Rh5Sn (space group C2/m)
functional: r²SCAN
width of hyperbolic range: 0.00 eV
mean interband ε2 from 800 to 2500 nm: 82

BaIr2Sb2 (space group P21/m)
functional: r²SCAN
width of hyperbolic range: 0.00 eV
mean interband ε2 from 800 to 2500 nm: 34

tetragonal Al2ZnPt2 (space group P4/mbm, No. 127)
functional: r²SCAN
width of hyperbolic range: 0.00 eV
mean interband ε2 from 800 to 2500 nm: 36

monoclinic Ga2Zn8Ni (space group C2/m, No. 12)
functional: r²SCAN
width of hyperbolic range: 0.00 eV
mean interband ε2 from 800 to 2500 nm: 68